First-principles data

* amorphous In-Ga oxide (In:Ga = 1:5), In atom (bonded to 5 O and 1 H; to 6 O without the defect; 2.08 Å from the defect) at interstitial H (charge -1; as H on metal; nearest metals Ga at 1.6 Å, In at 2.1 Å, Ga at 3.0 Å, Ga at 3.0 Å and Ga at 3.3 Å): DFT-r2SCAN (remark: such values missed their lab check, which had only other elements; a learned potential made the glass; usually not the lowest form at this charge) QCC C_Q for In-115 -207 MHz, EFG tensor asymmetry 0.63
* amorphous ternary oxide containing indium and zinc in a mole ratio of 2 to 1, In atom (bonded to 5 O; 2.56 Å from the defect) at interstitial H (charge -1; as a hydroxyl; nearest metals In at 2.4 Å, In at 2.5 Å, In at 2.6 Å, Zn at 2.6 Å and In at 2.9 Å): LAK on r2SCAN geometries (remark: such values missed their lab check, which had only other elements; a learned potential made the glass; the structure isn't a minimum in HSE06; it may ionize in a larger cell; metals trap two of the electrons, and in HSE06 such forms are almost never as stable as charge +1; includes a lasting rearrangement of the glass) QCC C_Q for In-115 -169 MHz
* amorphous In-Ga-Zn oxide (In:Ga:Zn = 4:2:3), In atom (bonded to 5 O; to 6 O without the defect; 2.52 Å from the defect) at an O vacancy holding two H (charge 0; as two H on metals; the missing O was bonded to 1 In, 1 Ga and 2 Zn; nearest metals Ga at 1.6 Å, Zn at 1.9 Å, In at 2.5 Å, Zn at 2.7 Å and Zn at 3.4 Å): LAK on r2SCAN geometries (remark: such values missed their lab check, which had only other elements; a learned potential made the glass; the sign means little, as η is near 1) QCC C_Q for In-115 253 MHz
* amorphous ternary oxide containing indium and gallium in a mole ratio of 1 to 1, In atom (bonded to 5 O at 2.05 to 2.38 Å), non-defective cell, melt-quench realization 6: DFT-r2SCAN (remark: such values missed their lab check, which had only other elements; a learned potential made the glass) QCC C_Q for In-115 -86 MHz, EFG tensor asymmetry 0.75